Simulation summary

6H-SiC(000-1)/Ti5Ge3 interface / r²SCAN with HSE06 band edges (remark: this method failed its lab check) / barrier height Φ_Bn 1.14 eV / barrier height Φ_Bp 1.77 eV
In(101)/single-layer SnS / r²SCAN+rVV10 with HSE06 band edges (remark: this method failed a lab check: a barrier's change between two contacts, against spectra) / barrier height Φ_Bn 0.725 eV / barrier height Φ_Bp 1.413 eV
amorphous Hf0.5Nb0.5O1.64N0.41/GaN interface / r²SCAN with hybrid band edges (remark: a learned potential made the glass; this method failed a lab check: barrier for electrons) / conduction band discontinuity (Hf0.5Nb0.5O1.64N0.41 minus GaN) 0.391 eV
cubic CuAu3(111) on top of monoclinic Te2O5(10-1) / r²SCAN+rVV10 with HSE06 band edges (remark: this method failed a lab check: a barrier's change between two metals on one substrate) / barrier height Φ_Bn 1.25 eV / barrier height Φ_Bp 2.08 eV
orthorhombic SrNbO3(010) on top of tetragonal Ga2Te5(121) / r²SCAN+rVV10 with HSE06 band edges (remark: this method failed a lab check: a barrier's change between two metals on one substrate) / barrier height Φ_Bn 0.12 eV / barrier height Φ_Bp 1.38 eV
cubic CoSi(100) on top of monoclinic B4C(010) / r²SCAN+rVV10 with HSE06 band edges (remark: this method failed a lab check: a barrier's change between two metals on one substrate) / barrier height Φ_Bn 2.40 eV / barrier height Φ_Bp 1.38 eV
Pm-3m Cu3Au(110) on F-43m YNiSb(110) / r²SCAN+rVV10 with HSE06 band edges (remark: this method failed a lab check: a barrier's change between two metals on one substrate) / barrier height Φ_Bn 0.27 eV / barrier height Φ_Bp 0.13 eV
c-BN(110)/Eu interface / r²SCAN with HSE06 band edges (remark: this method failed its lab check) / barrier height Φ_Bn 2.60 eV / barrier height Φ_Bp 3.18 eV
R-3m Sb(0001) on P63/mmc BaNiO3(10-10) / r²SCAN+rVV10 with HSE06 band edges (remark: this method failed a lab check: a barrier's change between two metals on one substrate) / barrier height Φ_Bn 1.21 eV / barrier height Φ_Bp 1.99 eV
rhombohedral Pt2Te3(0001) on top of trigonal La2O2S(0001) / r²SCAN+rVV10 with HSE06 band edges (remark: this method failed a lab check: a barrier's change between two metals on one substrate) / barrier height Φ_Bn 2.76 eV / barrier height Φ_Bp 1.32 eV
Si(110)/WSi2 interface, with segregated Ge / r²SCAN with HSE06 band edges (remark: this method failed its lab check) / barrier height Φ_Bn 0.58 eV / barrier height Φ_Bp 0.54 eV
CdTe(001)/La2Sb interface / r²SCAN with HSE06 band edges (remark: this method failed its lab check) / barrier height Φ_Bn -0.34 eV / barrier height Φ_Bp 1.58 eV
Bi(0001) on top of KCl(001) / r²SCAN+rVV10 with HSE06 band edges / barrier height Φ_Bn 3.14 eV
β-Ga2O3(100)/ZrN interface / r²SCAN with HSE06 band edges (remark: this method failed its lab check) / barrier height Φ_Bn 0.14 eV / barrier height Φ_Bp 4.04 eV
P63/mmc Cr2AlC(0001) on Fm-3m Mg2Ge(111) / r²SCAN+rVV10 with HSE06 band edges (remark: this method failed a lab check: a barrier's change between two metals on one substrate) / barrier height Φ_Bn -0.19 eV / barrier height Φ_Bp 0.61 eV
Rh2Si on Si(001), with segregated S / r²SCAN with HSE06 band edges (remark: this method failed its lab check) / barrier height Φ_Bn 0.46 eV / barrier height Φ_Bp 0.66 eV